First-principles data

[GGA-PBEsol] Cs2TlVSe4 (I-42m): incompressibility = 17 GPa